With r²SCAN+rVV10, we obtain for CuAuBi3 in P21/m a shear modulus G of 14 GPa and a modulus of elasticity of 39 GPa. Calculations on EuGe15SiTe31 in P1 with hybrid DFT (HSE06) yield a calculated bandgap energy of 0.7 eV. When RhBi2 (arsenopyrite, P21/c) is measured, the density is 11.86 g/cm³ (298 K). With r²SCAN+rVV10, we obtain for RhBi2 in Pa-3 a ρ of 11.82 g/cm^3, a formation energy ΔE_cp relative to the most competing phases of 105 meV atom⁻¹, an atomisation energy per atom of 3.73 eV/atom and an electronic DOS g(E_F) of 0.82 per eV per atom. With the study of doping limits (r²SCAN, against HSE06's band edges), we obtain for MgZn3O4 in Pmn21 a p-type pinning energy relative to the VBM of 0.21 eV and an n-type pinning energy below the CBM of -1.44 eV.